La2NiSiO6 (No. 2) by GGA-PBE -> E_f -2.67 eV per atom
Sc7AlN8 (C2/m) by r2SCAN+rVV10 (remark: doubtful: it includes the strain energy of another functional's geometry) -> E_f -2.13 eV per atom
ordered Sn0.125Si0.875C (No. 156) by PBEsol+D3(BJ) (remark: doubtful: it includes the strain energy of another functional's geometry) -> E_f -0.08 eV per atom
Hf9Ni5Ge8 (Immm) by GGA-PBE -> E_f -0.67 eV per atom
ordered W0.5Mo0.5S2 (No. 187) by r²SCAN (remark: doubtful: it includes the strain energy of another functional's geometry) -> E_f -0.97 eV per atom
hexagonal CdTe (No. 186) by GGA-PBEsol -> E_f -0.38 eV per atom [observed: CdTe (zincblende, F-43m): formation enthalpy -22.1 kcal/mol]
LaIrSi-type BaPtAs by GGA-PBE (remark: doubtful: it includes the strain energy of another functional's geometry) -> E_f -0.98 eV per atom
Sr2MgB2O6 (No. 12) by r²SCAN (remark: doubtful: it includes the strain energy of another functional's geometry) -> E_f -3.09 eV per atom